First-principles data

## Ga$_4$FeMgO$_8$ (Cm, #8)
HSE06 results
calculated band gap: 1.01 eV

## In$_3$AuPd$_{12}$ (P4/mmm, #123)
r2SCAN results
ω$_p$: 4.01 eV
root mean square (RMS) electron velocity on the Fermi surface: 3.80 ×10⁵ m/s
ρ·λ: 14.6 ×10⁻¹⁶ Ω m²
min. plasma freq.: 3.59 eV
plasma frequency along the direction where it is highest: 4.20 eV
ρ × λ (best axis): 13.4 ×10⁻¹⁶ Ω m²

## HgTl$_2$I$_2$Br$_2$ (Ama2, #40)
r²SCAN+rVV10 results
shortest Hg–Br distance: 2.71 angstrom
shortest Hg–I distance: 2.77 angstrom
shortest Tl–Br distance: 3.24 angstrom

## NaCaBrCl2 (P21/m)
r²SCAN+rVV10 results
shortest Na–Cl distance: 2.62 angstrom
shortest Ca–Cl distance: 2.78 angstrom
shortest Na–Br distance: 2.79 angstrom

## Sn$_2$ZnSr (P2$_1$/m, #11)
r2SCAN results
G: 23.5 GPa
modulus of elasticity: 60.3 GPa
Poisson ratio: 0.28
D$_{calc}$: 5.93 g/cc
K: 44.9 GPa
universal anisotropy index A^U: 0.68

## Sc$_5$Te$_3$ (P6$_3$/mcm, #193)
r2SCAN results
remark: metallic, and in good metals electrons carry most of the heat
B/G: 2.42
longitudinal elastic wave velocity (v$_l$): 4.56 km/s
transverse acoustic velocity: 2.35 km/s
average sound velocity: 2.64 km/s
Debye temperature θ$_D$: 277 K
κ$_{ph}$,min: 0.64 W/mK

## Ru3GaAl2 (Cmmm)
r2SCAN results
Ru 4d PDOS at E$_F$ (states/eV/Ru atom): 1.41
Ga 4s PDOS at E$_F$ (states/eV/Ga atom): 0.008
Ga 4p PDOS at E$_F$ (states/eV/Ga atom): 0.14
Al 3p PDOS at E$_F$ (states/eV/Al atom): 0.15

## Y2Pd2In (Cmmm)
r2SCAN results
imaginary part of the interband dielectric function at 0.5 eV: 60
imaginary part of the interband dielectric function at 0.75 eV: 34
imaginary part of the interband dielectric function at 1 eV: 21
imaginary part of the interband dielectric function at 1.25 eV: 20
imaginary part of the interband dielectric function at 1.5 eV: 22
imaginary part of the interband dielectric function at 2 eV: 13

## (NH3OH)2SiF6·2H2O (C2/c)
r²SCAN+rVV10 results
m$_e$* at 2° from the ab-plane normal: 0.70 m₀
b-axis electron effective mass: 0.92 m₀
electron effective mass at 2° from the a axis: 4.0 m₀

## RhPtO$_4$ (I4$_1$md, #109)
HSE06 results
magnitude of the largest Rh magnetic moment within atomic spheres: 0.45 μ_B
magnitude of the largest O magnetic moment within atomic spheres: 0.16 μ_B

## C14H9O10S2Yb (P-1)
r²SCAN+rVV10 results
Bader volume averaged over Yb sites: 12.3 Å³
Bader volume averaged over H sites: 4.6 Å³
Bader volume averaged over C sites: 9.9 Å³
Bader volume averaged over O sites: 17.0 Å³
Bader volume averaged over S sites: 5.0 Å³

## Mo$_5$P$_4$ (I4/m, #87)
r2SCAN results
Bader volume averaged over Mo sites: 13.7 Å³
Bader volume averaged over P sites: 18.0 Å³

## YGa6Al (P4/mmm)
r2SCAN results
Al 3p orbital occupancy per atom: 1.7
E$_F$-referenced center of mass of the occupied Al 3p partial DOS: -5.30 eV

## BaTa2O3(AsO4)2 (R-3m)
HSE06 results
calculated E$_g$ (direct): 4.42 eV
calculated electronic band gap E$_g$ with SOC included: 4.35 eV
calculated smallest direct gap including spin–orbit coupling (SOC): 4.35 eV

## WAg$_3$Br$_2$Cl$_6$ (C2/m, #12)
r²SCAN+U+rVV10 results
E$_{form}$: -0.71 eV atom⁻¹

## TiNi15Ge4 (P4/mmm)
r2SCAN results
imaginary part of the interband dielectric function at 0.5 eV: 38
imaginary part of the interband dielectric function at 0.75 eV: 60
imaginary part of the interband dielectric function at 1 eV: 56
imaginary part of the interband dielectric function at 1.25 eV: 70
imaginary part of the interband dielectric function at 1.5 eV: 58
imaginary part of the interband dielectric function at 2 eV: 27